Computed values

With r2SCAN, we obtain for La3Cu2Si3 in Cmcm (remark: metallic, and in good metals electrons carry most of the heat) a bulk over shear modulus of 1.96, a longitudinal sound speed of 4.65 km/s, a transverse sound speed of 2.56 km/s, a mean sound speed of 2.86 km/s, a Debye temperature of 301 K and a minimum lattice thermal conductivity of 0.68 W/(m K).
Calculations on Ra2ThTiO6 in Fm-3m with r2SCAN yield a mean Bader charge (Ra) of 1.61 e, a mean Bader charge (Th) of 2.64 e, a mean Bader charge (Ti) of 2.36 e and a mean Bader charge (O) of -1.37 e.
With r2SCAN, we obtain for TaCoPd in C2/m a magnetic moment of 0.00 μB/atom.
With r2SCAN, we obtain for Pt7InSn2Bi2 in I4/mmm an interband ε2 (0.5 eV) of 92, an interband ε2 (0.75 eV) of 41, an interband ε2 (1 eV) of 33, an interband ε2 (1.25 eV) of 27, an interband ε2 (1.5 eV) of 28 and an interband ε2 (2 eV) of 25.